First-principles data

With r2SCAN with semicore states, we obtain for an O atom (bonded to 2 Ga and 2 Zn at 1.85 to 2.35 Å) in Ga-Zn-O in the amorphous phase (Ga:Zn at. ratio 1:5) (undefected host, quenched structure no. 4) (remark: such values missed their lab check; a learned potential made the glass; the sign means little, as η is near 1) a ¹⁷O quadrupolar coupling constant C_Q of -4.06 MHz.
Calculations on an O atom (bonded to 2 In and 2 Zn; to 1 In and 3 Zn without the defect; 2.48 Å from the defect) at an O vacancy (charge 0; the missing O was bonded to 1 In and 3 Zn; nearest metals Zn at 1.7 Å, Zn at 1.8 Å, In at 2.2 Å, Zn at 2.7 Å and In at 3.0 Å) in In-Zn-O in the amorphous phase (In:Zn at. ratio 1:2) with LAK on r2SCAN geometries (remark: such values missed their lab check; a learned potential made the glass; it may ionize in a larger cell; includes a lasting rearrangement of the glass) yield a ¹⁷O quadrupolar coupling constant C_Q of -0.98 MHz.